* AlRuSr2Se6 [Fm-3m, No. 225]: OFR2 cell volume per atom 24.0 Å^3/atom
* Sb4S3Se2Te [P3m1, No. 156], +1.5% uniaxial strain along [1-100]: BEEF-vdW cell volume per atom 29.3 Å^3/atom
* PbNiLuLi [F-43m, No. 216], +1% biaxial strain in the (001) plane: MS-B86bl (remark: doubtful: the gap is so narrow that the bands may be inverted) effective mass of electrons 0.62 m₀
* Ga8Ni3CoSc4 [Cm, No. 8]: hybrid DFT (HSE06) calculated bandgap 0.00 eV
* In6N4PAs [P3m1]: SevenNet-0 (machine-learned potential) softest optical mode frequency at q = 0 (negative if unstable) 13.34 cm^-1
* α-Mg2C3, at 6 GPa: DFT (PBEsol) effective mass of electrons 0.45 m₀
* AlLiSe2 [I-42d, No. 122], -0.8% uniaxial strain along [100]: PET-OMAD-S (machine-learned potential) cell volume per atom 22.8 Å^3/atom
* Co2Ni5SiGe3 [P3m1, No. 156]: WC density of electronic states g(E) within roughly 0.4 eV on either side of the Fermi level 0.667 states/eV per atom
* In2NaAgTe4 [Pmm2, No. 25]: DFT (PBEsol) cell volume per atom 34.9 Å^3/atom
* La2CoNiCu2Si4 [P4mm], +3% biaxial strain in the (110) plane: DFT (PBEsol) reflectance at 589 nm 47.15 %, index of refraction at 589 nm 2.575, k at 589 nm 2.590, index of refraction at 193 nm 1.616, k at 193 nm 2.272
* hexagonal ZrO [P-62m]: SCAN density of electronic states g(E) within roughly 0.2 eV on either side of the Fermi level 0.030 states/eV per atom
* W7Ta [C2/m, No. 12], -0.8% uniaxial strain along [100]: DFT (PBEsol) density of electronic states g(E) within roughly 0.2 eV on either side of the Fermi level 0.386 states/eV per atom, E_strain 1.109 meV per atom, stress along the uniaxial loading direction (positive for tension) -2.792 GPa
* ZnCu2CrN [P4/mmm, No. 123]: DFT (LDA) cell volume per atom 10.8 Å^3/atom
* AgScSe2 [P-3m1, No. 164], +1.5% biaxial strain in the (10-10) plane: PET-OMat-S (machine-learned potential) E_strain 2.467 meV per atom, average in-plane stress (σxx + σyy)/2 (tensile > 0) 1.094 GPa
* SnSc4Se3 [Cmmm, No. 65]: DFT (LDA) (remark: doubtful: it includes the strain energy of another functional's geometry) ΔHf -1.47 eV/atom
* NaHgSe [C2/m], +1% uniaxial strain along [001]: DFT (r2SCAN) direction-averaged hole mass mh (harmonic mean) 0.526 m₀